{"formula": "La3Co3Sb", "sg": "P63/m", "case": "(0001) surface, 4.2 Å film", "xc": "PBEsol+DMFT", "largest paramagnetic-state d-shell local moment at long times [Bohr magnetons]": 0.160, "maximum short-time (τ = 0) d-shell moment [Bohr magnetons]": 1.377}
{"formula": "PdAsO4", "sg": "I41md", "case": "Sn substituting for As, 1 in 6", "xc": "PBEsol+DMFT", "largest paramagnetic-state d-shell local moment at long times [Bohr magnetons]": 0.587, "maximum short-time (τ = 0) d-shell moment [Bohr magnetons]": 1.237}
{"formula": "tetragonal Cs2V5O13", "sg": "I4mm, No. 107", "case": "neutral v_Cs, supercell of 40 atoms", "xc": "PBEsol+DMFT", "remark": "doubtful: differences from other cells or methods may come from unequal k-meshes, smearings or other settings", "largest paramagnetic-state d-shell local moment at long times [Bohr magnetons]": 0.824, "maximum short-time (τ = 0) d-shell moment [Bohr magnetons]": 1.639}
{"formula": "trigonal CsFeS2O8", "sg": "P-3, No. 147", "xc": "PBEsol+DMFT", "remark": "not the ground state", "largest paramagnetic-state d-shell local moment at long times [Bohr magnetons]": 4.727, "maximum short-time (τ = 0) d-shell moment [Bohr magnetons]": 4.752}
{"formula": "tetragonal FeNbGe2", "sg": "P4/nmm, No. 129", "xc": "PBEsol+DMFT", "largest paramagnetic-state d-shell local moment at long times [Bohr magnetons]": 1.939, "maximum short-time (τ = 0) d-shell moment [Bohr magnetons]": 2.396}
{"formula": "rhombohedral Ti4Co3Pd", "sg": "R-3m, No. 166", "xc": "PBEsol+DMFT", "largest paramagnetic-state d-shell local moment at long times [Bohr magnetons]": 0.480, "maximum short-time (τ = 0) d-shell moment [Bohr magnetons]": 1.642}
{"formula": "wurtzite GaP", "case": "Ni_Ga, site fraction 1/18", "xc": "PBEsol+DMFT", "largest paramagnetic-state d-shell local moment at long times [Bohr magnetons]": 0.286, "maximum short-time (τ = 0) d-shell moment [Bohr magnetons]": 0.987}
{"formula": "gamma-VH2", "sg": "Fm-3m, No. 225", "xc": "PBEsol+DMFT", "largest paramagnetic-state d-shell local moment at long times [Bohr magnetons]": 0.352, "maximum short-time (τ = 0) d-shell moment [Bohr magnetons]": 1.918}
{"formula": "hexagonal SrNi3Si2", "sg": "P63/mmc, No. 194", "xc": "PBEsol+DMFT", "largest paramagnetic-state d-shell local moment at long times [Bohr magnetons]": 0.069, "maximum short-time (τ = 0) d-shell moment [Bohr magnetons]": 0.990}
{"formula": "monoclinic NiBiF5", "sg": "C2/c, No. 15", "xc": "PBEsol+DMFT", "remark": "not the ground state", "largest paramagnetic-state d-shell local moment at long times [Bohr magnetons]": 1.928, "maximum short-time (τ = 0) d-shell moment [Bohr magnetons]": 1.946}
{"formula": "rhombohedral MnCr2GeS6", "sg": "R3, No. 146", "case": "Se_S (site 2 of 2), site fraction 1/18", "xc": "PBEsol+DMFT", "largest paramagnetic-state d-shell local moment at long times [Bohr magnetons]": 2.930, "maximum short-time (τ = 0) d-shell moment [Bohr magnetons]": 3.204}
{"formula": "Cr4SnS8", "sg": "F-43m", "case": "(001) surface, 15.0 Å film", "xc": "PBEsol+DMFT", "largest paramagnetic-state d-shell local moment at long times [Bohr magnetons]": 3.103, "maximum short-time (τ = 0) d-shell moment [Bohr magnetons]": 3.328}
{"formula": "MnWO4", "sg": "P-1", "case": "Cr substituting for Mn, 1 in 6", "xc": "PBEsol+DMFT", "largest paramagnetic-state d-shell local moment at long times [Bohr magnetons]": 4.721, "maximum short-time (τ = 0) d-shell moment [Bohr magnetons]": 4.752}
{"formula": "tetragonal Pt2Ni5", "sg": "I4/mmm, No. 139", "case": "(001)-oriented surface, 12.0 Å slab", "xc": "PBEsol+DMFT", "largest paramagnetic-state d-shell local moment at long times [Bohr magnetons]": 0.393, "maximum short-time (τ = 0) d-shell moment [Bohr magnetons]": 1.056, "quasiparticle mass enhancement": 2.066}
{"formula": "ZrCrGe", "sg": "P31m", "case": "neutral Zr vacancy, 27-atom cell", "xc": "PBEsol+DMFT", "largest paramagnetic-state d-shell local moment at long times [Bohr magnetons]": 3.190, "maximum short-time (τ = 0) d-shell moment [Bohr magnetons]": 3.541}
{"formula": "stannite Cu2ZnGeS4", "case": "Ti_Cu, site fraction 1/10", "xc": "PBEsol+DMFT", "largest paramagnetic-state d-shell local moment at long times [Bohr magnetons]": 1.725, "maximum short-time (τ = 0) d-shell moment [Bohr magnetons]": 2.053}
{"formula": "tetragonal TiTaSn", "sg": "I4/mmm, No. 139", "xc": "PBEsol+DMFT", "largest paramagnetic-state d-shell local moment at long times [Bohr magnetons]": 0.179, "maximum short-time (τ = 0) d-shell moment [Bohr magnetons]": 1.659, "quasiparticle mass enhancement": 1.147}
{"formula": "trigonal PbVAsO6", "sg": "P312, No. 149", "case": "neutral v_O, supercell of 27 atoms", "xc": "PBEsol+DMFT", "largest paramagnetic-state d-shell local moment at long times [Bohr magnetons]": 0.992, "maximum short-time (τ = 0) d-shell moment [Bohr magnetons]": 1.597}
{"formula": "orthorhombic SrMoO3", "xc": "PBEsol+DMFT", "largest paramagnetic-state d-shell local moment at long times [Bohr magnetons]": 0.431, "maximum short-time (τ = 0) d-shell moment [Bohr magnetons]": 1.749, "quasiparticle mass enhancement": 1.455}
{"formula": "tetragonal Cs2CuMnCl6", "sg": "I4/mmm, No. 139", "case": "neutral V_Cl (next to 1 Mn), supercell of 30 atoms", "xc": "PBEsol+DMFT", "largest paramagnetic-state d-shell local moment at long times [Bohr magnetons]": 4.827, "maximum short-time (τ = 0) d-shell moment [Bohr magnetons]": 4.844}
{"formula": "orthorhombic FeSbO4", "sg": "Cmmm, No. 65", "xc": "PBEsol+DMFT", "largest paramagnetic-state d-shell local moment at long times [Bohr magnetons]": 4.720, "maximum short-time (τ = 0) d-shell moment [Bohr magnetons]": 4.747}
{"formula": "CrRu2Sn", "sg": "R-3m", "case": "Al substituting for Sn, 1 in 8", "xc": "PBEsol+DMFT", "largest paramagnetic-state d-shell local moment at long times [Bohr magnetons]": 2.729, "maximum short-time (τ = 0) d-shell moment [Bohr magnetons]": 3.114}
{"formula": "cubic ordered Hf0.5Ti0.5Mn2", "sg": "F-43m, No. 216", "case": "neutral Mn_Hf, supercell of 24 atoms", "xc": "PBEsol+DMFT", "largest paramagnetic-state d-shell local moment at long times [Bohr magnetons]": 3.262, "maximum short-time (τ = 0) d-shell moment [Bohr magnetons]": 3.498}
{"formula": "hexagonal NbAu2", "sg": "P6/mmm, No. 191", "case": "Pd_Au, site fraction 1/18", "xc": "PBEsol+DMFT", "largest paramagnetic-state d-shell local moment at long times [Bohr magnetons]": 0.117, "maximum short-time (τ = 0) d-shell moment [Bohr magnetons]": 1.777}